First-principles data

r2SCAN+rVV10 gives InSSb [#55] a formation energy of -0.46 eV per atom.
r²SCAN predicts that Mg2Rh2B [Cmmm] has a formation energy of -0.38 eV per atom.
rev-vdW-DF2 predicts that Ge₂Te₃ [#164] has a formation energy of -0.03 eV per atom.
r²SCAN predicts that NaScTi2O6 [C2/c] has a formation energy of -3.26 eV per atom.
r2SCAN+rVV10 predicts that CuGaN₄Si₂ [#7] has a formation energy of -0.88 eV per atom.
r²SCAN gives GaNbSi [#63] a formation energy of -0.48 eV per atom.
r2SCAN+rVV10 predicts that As₂S₂Se [#14] has a formation energy of -0.15 eV per atom.
r2SCANh gives LuSc₃Se₄ [#221] a formation energy of -1.79 eV per atom.
r²SCAN gives TiMn3 [Fm-3m] a formation energy of -0.03 eV per atom.
vdW-DF3-opt2 predicts that AsI₂La₂ [#166] has a formation energy of -1.59 eV per atom.
r2SCAN+rVV10 predicts that Ga₄SnTe₉ [#75] has a formation energy of -0.30 eV per atom.
r2SCAN+U gives FeGe₂O₁₆TaTi₄ [#12] a formation energy of -2.76 eV per atom.